DFT results

An O atom (bonded to 1 In and 2 Ga; 3.89 Å from the defect) at an O vacancy holding one H (charge +1; as H on metal; the missing O was bonded to 1 In, 1 Ga and 1 Zn; nearest metals Ga at 1.8 Å, In at 2.3 Å, Zn at 2.6 Å, Ga at 3.3 Å and Zn at 3.5 Å) in amorphous phase of In-Ga-Zn-O with 2:1:1 cation stoichiometry was studied in r2SCAN (remark: not checked against measurements; a learned potential made the glass; without the cell's charged background, about 0.2 eV higher per unit of positive charge; with the core hole its sign may differ), where its O 1s XPS binding energy shift (initial-state approximation) referenced to the mean of all O sites in the defect-free film equals 0.11 eV and its initial-state O 1s core-level shift (CLS) from the same atom's binding energy in the pristine structure equals 0.04 eV.
Within PBEsol, O-doped wurtzite Al0.83Sc0.17N with O on 6.25% of anion sites and charge-compensating vacancies on 2.08% of cation sites (stress-free, one quasi-random Al39Sc8N45O3 cell) is found to have a longitudinal wave velocity along the c axis at constant electric displacement of 9.33 km/s.